Calculated properties

| Compound | System | Theory | Remark | Harmonic frequency [cm-1] |
|---|---|---|---|---|
| OH-terminated amorphous SiO2 (4.1 OH nm⁻²) | band of the symmetric C-H stretch of CH2 bonded to C and N (one mode per cell) at the reacting site after the step (O)2Hf(NEtMe)2* + H2O → (O)2Hf(NEtMe)(OH)* + HNEtMe (earlier: Hf(NEtMe)4 binds at O-H and loses NEtMe as HNEtMe, then the grafted group loses NEtMe as HNEtMe to another O-H), slab model with a cell area of 1.5 nm² | DFT (PBEsol) | such values missed their lab check in r2SCAN+rVV10; one small patch, and a learned potential made the glass; the product may have lower forms | 2892 |